First-principles data

At the DFT-r2SCAN level, nickel in fcc copper at the (111)/(-1-15)[1-10] asymmetric tilt boundary (Σ = 9) (one impurity atom per 1.00 nm²) (remark: this method missed its lab check) shows an E_seg at the most favorable segregation site, relative to a substitutional site in bulk Cu (negative if bound) of 0.00 eV.